Simulation summary

compound, case, method, remark, result
amorphous WO3 with 4.1 OH/nm² (model of the native oxide on W), "reaction O-H* + Mo(C6H6)2 → O-Mo(C6H6)(C6H6·H)*, 1.46 nm² of surface per supercell", optB88-vdW//r2SCAN+rVV10, "r2SCAN+rVV10 missed its lab check on barriers; a lower path may exist; a spin crossing wasn't calculated; an electron probably moves on adsorption; may be too low, as electrons probably enter the slab's coarsely sampled conduction band; one patch of a glass that a learned potential made; the adsorbed molecule is an ion; the path was followed in a higher electronic state", Ea from the adsorbed state 1.12 eV
a-HfO2 with a surface OH coverage of 6.7 per nm², "reaction C6H15OSi* + H* → C6H16OSi at a full inhibitor layer of butyl(dimethylamino)dimethylsilane (bound by SiMe2(nBu)(NMe2) + H* → SiC6H15* + C2H7N; 2.5 per nm²), 1.19 nm² of surface per supercell", optB88-vdW//r2SCAN+rVV10, r2SCAN+rVV10 missed its lab check on layers' densities and losses; crowded by its periodic images; one patch of a glass that a learned potential made, energy barrier 0.40 eV
a-SiO2 with a surface OH coverage of 4.1 per nm², "reaction O-H* + Ru(acac)3 → O-Ru(acac)2* + Hacac (Ru(acac)3 = tris(acetylacetonato)ruthenium) at a full inhibitor layer of acetic acid (bound by AcOH + OH* → C2H3O2* + H2O; 3.4 per nm²), 1.45 nm² of surface per supercell", r2SCAN+rVV10, not checked against measurements; an unconfirmed saddle; crowded by its periodic images; one patch of a glass that a learned potential made; the slab has a lower form, Ea from the adsorbed state 2.39 eV
"strained Si(001)-2x1:Cl (+1.5% in-plane, negative for compression)", "reaction SiH4(g) + Cl* → H* + SiH3Cl(g) (exchange with a surface group; the two bonds swap partners) at a surface Si atom, slab model with a 2.44 nm² lateral cell", HSE06-D3(BJ)//r2SCAN+rVV10, not checked against measurements, "activation barrier from the adsorbed state 1.49 eV; transition state energy with respect to the isolated reactants 1.31 eV; energy barrier of the reverse surface reaction, from adsorbed products 1.39 eV; effective energy barrier including the desorption step (largest climb from any state to any later state) 1.49 eV"
H-terminated Si0.5Ge0.5(100)-(2×1) (one H per dimer atom), "reaction Si-H* + Si2H6 → Si-SiH2(SiH3)* + H2, 1.22 nm² of surface per supercell", r2SCAN+rVV10, this method missed its lab check on barriers; one random arrangement of the alloy; other bonds change too, Ea from the adsorbed state 2.24 eV; TS energy relative to separated reactants 1.88 eV
bare W(110) surface, "reaction iPrOH → OiPr* + H* (by O-H scission; iPrOH = isopropanol), 1.13 nm² of surface per supercell", r2SCAN+rVV10, this method missed its lab check on barriers, Ea from the adsorbed state 0.28 eV; TS energy relative to separated reactants -0.94 eV
"stepped 4H-SiC(0001) surface with bilayer steps, H-terminated except at the reaction site", "reaction GeH4(g) → GeH3* + H* (dissociative adsorption; GeH3 goes to the C atom and H to the Si atom) at an atom of a step's edge and the lower terrace's nearest (bare C and bare Si), slab model with a 2.62 nm² lateral cell", HSE06-D3(BJ)//r2SCAN+rVV10, r2SCAN+rVV10 missed its lab check on barriers; a barrierless path may exist; a lower path may exist, activation barrier from the adsorbed state 0.07 eV; transition state energy with respect to the isolated reactants -0.27 eV; activation energy of the reverse reaction 3.22 eV; overall energy barrier (largest rise from any state to a later one) 0.07 eV
hydroxylated α-Al2O3(0001) with 15.3 bridging OH/nm², "reaction O-H* + SiMe3Cl → O-SiMe3* + HCl (first ligand exchange), slab model with a 1.37 nm² lateral cell", r2SCAN+rVV10, this method missed its lab check on barriers; a lower path may exist, activation barrier from the adsorbed state 1.76 eV; transition state energy with respect to the isolated reactants 1.24 eV; effective energy barrier including the desorption step (largest climb from any state to any later state) 1.76 eV
bare Mo(110) surface, "reaction SiMe3(NMe2) → C5H14NSi* + H* (by C-H scission; SiMe3(NMe2) = (dimethylamino)trimethylsilane), 1.12 nm² of surface per supercell", optB88-vdW//r2SCAN+rVV10, r2SCAN+rVV10 missed its lab check on barriers, Ea from the adsorbed state 0.48 eV; TS energy relative to separated reactants -0.67 eV
"hydroxylated m-ZrO2(-111), bridging OH coverage 4.5 nm⁻²", "reaction MoCl5 → MoCl4* + Cl*, 1.33 nm² of surface per supercell", optB88-vdW//r2SCAN+rVV10, r2SCAN+rVV10 missed its lab check on barriers; an unconfirmed saddle; includes a rearrangement of the surface; other bonds change too; the saddle may be that of another motion, Ea from the adsorbed state 0.28 eV
"amorphous Si3N4, surface groups: 4.3 NH2/nm² + 4.3 NH/nm²", "reaction Mo(PhEt)2 → Mo(PhEt)* + PhEt (Mo(PhEt)2 = bis(ethylbenzene)molybdenum) at a full inhibitor layer of butanal (bound by butanal → C4H8O*; 0.9 per nm²), 1.16 nm² of surface per supercell", optB88-vdW//r2SCAN+rVV10, "not checked against measurements; crowded by its periodic images; from a constrained structure, not a true saddle; its edge-sharing tetrahedra may be unusually reactive; one patch of a glass that a learned potential made; the slab has a lower form", Ea from the adsorbed state 1.41 eV
Ru(0001) with a terrace Br coverage of 1.0 nm⁻², "etch step *Ru + *Br → RuBr(g) (the Ru is an adatom, and takes Br from the terrace), periodic surface cell, 1.01 nm² in area", r2SCAN+rVV10, not checked against measurements; a structure isn't fully relaxed, reaction barrier 0.43 eV; transition-state energy relative to the adsorbed products 0.04 eV
a-InGaZnO4 at a surface coverage of 6.9 OH/nm², "reaction O-InMe(dmp)* + H2O → O-In(OH)(dmp)* + CH4 (co-reactant's ligand exchange; following O-H* + InMe2(dmp) → O-InMe(dmp)* + CH4; the grafted In is bonded to two O of the surface; dmp = 3-dimethylaminopropyl), simulation box cross-sectional area: 1.16 nm2", HSE06-D3(BJ)//r2SCAN+rVV10, r2SCAN+rVV10 missed its lab check on barriers; one patch of a glass that a learned potential made; the barrier may be largely the molecule's release from another site, Ea (from the adsorbed state) 1.55 eV; ETS relative to the separated reactants 0.75 eV; reverse energy barrier from the product state before desorption 1.53 eV
"GaAs(110), with one OH on each top Ga and one H on each top As", "reaction O-H* + MoO2Cl2 → O-MoO2Cl* + HCl (first ligand exchange), 1.35 nm² cell", RPBE//r2SCAN+rVV10, r2SCAN+rVV10 missed its lab check on barriers, "activation barrier from the adsorbed state 0.65 eV; transition state energy with respect to the isolated reactants 0.65 eV; energy barrier of the reverse surface reaction, from adsorbed products 0.15 eV; effective energy barrier including the desorption step (largest climb from any state to any later state) 0.65 eV"
bare Pt(111) surface, "reaction Mo(cht)(CO)3 → C10H7MoO3* + H* (by C-H scission; Mo(cht)(CO)3 = tricarbonyl(cycloheptatriene)molybdenum), 1.07 nm² of surface per supercell", optB88-vdW//r2SCAN+rVV10, "r2SCAN+rVV10 missed its lab check on barriers; a lower, reacted state exists; crowded by its periodic images; its electronic state is in doubt; the adsorbed molecule has a nearly broken bond", Ea from the adsorbed state 1.24 eV
bare Cu(111) surface, "reaction TaCl5 → TaCl4* + Cl*, 0.88 nm² of surface per supercell", optB88-vdW//r2SCAN+rVV10, r2SCAN+rVV10 missed its lab check on barriers, Ea from the adsorbed state 0.23 eV; TS energy relative to separated reactants -0.77 eV
"AlN(10-10) passivated with NH2 on Al and H on N, one on each top-layer atom", "reaction N-H* + AlCl3 → N-AlCl2* + HCl (first ligand exchange), slab model with a 0.93 nm² lateral cell", ωB97M-V//r2SCAN+rVV10, r2SCAN+rVV10 missed its lab check on barriers, "activation barrier from the adsorbed state 0.79 eV; transition state energy with respect to the isolated reactants -1.71 eV; energy barrier of the reverse surface reaction, from adsorbed products 0.45 eV; effective energy barrier including the desorption step (largest climb from any state to any later state) 1.44 eV"
"H-containing amorphous SiOCN (11 at.% H, simulated as Si40O40N18C10H14)", "reaction Si-N + H2 → Si-H + H-N of one molecule with one Si-N bond, at the bond with the most stable TS found", r2SCAN+rVV10, "barely checked against measurements; the glass is a bond-switching model; probably about 0.2 eV too low, to judge by coupled cluster on molecules", reaction barrier measured from the molecule's most stable state beside the bond 1.89 eV
H-passivated GaN(0001) (2×2) surface with N adatoms, "reaction Al(CH3)3(g) + H* → Al(CH3)2* + CH4(g) (exchange with a surface group; the molecule's C atom bonds to the surface group's H atom, and the rest of the molecule stays on the surface) at a surface N adatom, slab model with a 1.05 nm² lateral cell", r2SCAN+rVV10, not checked against measurements; a lower path may exist, "activation barrier from the adsorbed state 0.94 eV; transition state energy with respect to the isolated reactants -0.10 eV; energy barrier of the reverse surface reaction, from adsorbed products 1.45 eV; effective energy barrier including the desorption step (largest climb from any state to any later state) 0.94 eV"
bare TiN(100) slab, "reaction BuCHCH2 → C6H11* + H* (by C-H scission, with the H going to the surface's N; BuCHCH2 = 1-hexene), 1.16 nm² of surface per supercell", RPBE//r2SCAN+rVV10, r2SCAN+rVV10 missed its lab check on barriers; crowded by its periodic images, Ea from the adsorbed state 1.34 eV
bare MgO(100), "etch step *MgF + HF(g) → *MgF-F + H (on 1 O) (HF splitting its H-F bond; once the site has reacted with 1 HF), 1.41 nm² cell", r2SCAN+rVV10, not checked against measurements; a lower path may exist; the saddle may be that of another motion, energy barrier from the adsorbed reactants to the transition state 0.53 eV; barrier height relative to the separated reactants -0.70 eV
a-TiO2 with a surface OH coverage of 4.1 per nm², "reaction C2H3O2* + H2 → AcOH + H* at a full inhibitor layer of acetic acid (bound by AcOH + OH* → C2H3O2* + H2O; 4.1 per nm²), 1.46 nm² of surface per supercell", ωB97M-V//r2SCAN+rVV10, r2SCAN+rVV10 missed its lab check on layers' densities and losses; a higher saddle may lie on the way; one patch of a glass that a learned potential made, Ea from the adsorbed state 1.95 eV; TS energy relative to separated reactants 1.86 eV
Nb(110) with a terrace F coverage of 3.3 nm⁻², "etch step *NbF2 + *F → NbF3(g) (the Nb is an adatom, and takes F from the terrace), periodic surface cell, 1.23 nm² in area", RPBE//r2SCAN+rVV10, not checked against measurements, reaction barrier 0.63 eV; transition-state energy relative to the adsorbed products 0.16 eV
clean Ge(001)-(2×1), "reaction BH3(g) → BH2* + H* (dissociative adsorption) at neighbouring atoms of two dimers in one row (bare Ge and bare Ge), slab model with a 2.56 nm² lateral cell", HSE06-D3(BJ)//r2SCAN+rVV10, r2SCAN+rVV10 missed its lab check on barriers, activation barrier from the adsorbed state 0.75 eV; transition state energy with respect to the isolated reactants -0.70 eV; activation energy of the reverse reaction 0.49 eV